DFT results

Ti_Hf–Y_Hf in m-hafnium oxide (in its lowest form at each charge) was studied in DFT-r2SCAN (remark: the pair may not be bound; not checked against measurements), where its Ω_rel for q = -3 with EF at the valence-band maximum equals 13.1 Å3 and its relaxation volume (charge state -3, electron reservoir at the CBM) equals 10.5 Å3.
Within rev-vdW-DF2, oxygen ingress at the (0001) face of titanium (1.9 O atoms/nm², from its most stable site on the surface to that up to 2.15 Å deep) (remark: this method missed its lab check; magnetic, but relaxed without spin) is found to have an overall electronic energy barrier (w/o ZPVE) of 1.62 eV, a ΔZPE‡ of -0.03 eV and a prefactor of the rate constant at 300 °C of 8.3e+12 s⁻¹.
Within PBEsol ΔSCF on HSE06 geometries, a Zn atom (bonded to 4 O at 1.86 to 2.02 Å; 2.0 Å from the defect's centre; 1.9 Å into the amorphous In3GaZn2O8 from the interface) at N on O's site with added H (charge +5; spin moment 1 μB; 1.8 Å into the amorphous In3GaZn2O8 from the interface) in a stack of a-HfO2/a-In3GaZn2O8 stack (remark: atoms' shifts narrowly missed their lab check; one small model of the interface; the mean of any spin-split line; includes a wider rearrangement of the stack; atoms move off their sites) is found to have a Zn 2p chemical shift from the average binding energy in the bulk-like region of the amorphous In3GaZn2O8 in the absence of the defect of 0.88 eV.
Within DFT-HSE06, C on O's site next to Ga on In's site in bixbyite In2O3 (space group Ia-3) (in its lowest form at each charge) (remark: the supercell may bias an open shell's anisotropy; not checked against measurements) is found to have a defect level E(+4/+3) − Ev, hydrostatic strain with ΔV/V₀ = -1.5% of 2.078 eV, a defect level E(+4/+3) − Ev, hydrostatic strain with ΔV/V₀ = +1.5% of 2.162 eV, a charge transition level ε(+4/+3) relative to the VBM at -2% biaxial strain in the (001) plane, most favorable defect orientation of 1.975 eV, a charge transition level ε(+4/+3) relative to the VBM at +2% biaxial strain in the (001) plane, most favorable defect orientation of 2.112 eV, a (+4/+3) charge transition level above the VBM at -1% strain under uniaxial stress along [110], most favorable defect orientation of 2.103 eV and a (+4/+3) charge transition level above the VBM at +1% strain under uniaxial stress along [110], most favorable defect orientation of 2.138 eV.
Within one-shot HSE06 on r2SCAN+rVV10 orbitals and geometries, a free-standing (001) slab of antipolar orthorhombic (Pbca) Hf0.5Zr0.5O2 with 6 cation layers (indexed on a 10.0 × 5.2 × 5.1 Å cell, Hf and Zr in alternate planes, bare, doped with 1 La for Hf and 1 interstitial H per 53 Å² cell, dopants in the outermost cation layer) (remark: not checked against measurements; includes a lasting rearrangement of the host) is found to have a dissolution energy of hexagonal La2O3 together with H2O (displaced host cations form monoclinic HfO2) of -2.295 eV per La.
cobalt (space group No. 194) (in tension along [10-10], other stresses relaxed) was studied in DFT-PBEsol (remark: past the first instability in PBEsol), where its volume change at 27.5% tensile strain equals 12.9 % and its volume change at 30% tensile strain equals 13.7 %.
Within r2SCAN+rVV10, the reaction O-GeF3* + H2O → O-GeF2(OH)* + HF (co-reactant's ligand exchange; following O-H* + GeF4 → O-GeF3* + HF; the grafted Ge is bonded to one O of the surface) on low-cristobalite SiO2(101) carrying 4.9 single (Q³) SiOH groups per 100 Å² (1.63 nm² cell) is found to have a TS imaginary frequency (lower bound) of 446 cm-1.
Within optB88-vdW//rev-vdW-DF2, the reaction MoH2Cp2* → MoH2(cyclo[CCHCHCHCH])(Cp)* + H* on Si-terminated tetragonal MoSi2(112) precovered with 7.3 H per nm² (1.65 nm² cell) (remark: the same calculation in rev-vdW-DF2 missed its lab check on clean surfaces' barriers; the clean surface's value is doubtful) is found to have a change in transition-state energy from the clean surface, with both energies relative to the gas of -0.07 eV.